DFT results

Q: What does r²SCAN give for BaP3 [C2/m, no. 12] (temperature: 300 K)?
A: The median mean free path of heat-carrying phonons is 35 nm, the v_median of heat-carrying phonons is 2.3 km/s and the median τ of heat-carrying phonons is 13 ps.

Task: estimate the r²SCAN+U result for tetragonal Cr2FeO4 (temperature: 600 K).
Answer: median mean free path of heat-carrying phonons 36 nm, v_median of heat-carrying phonons 3.7 km/s and median τ of heat-carrying phonons 7.4 ps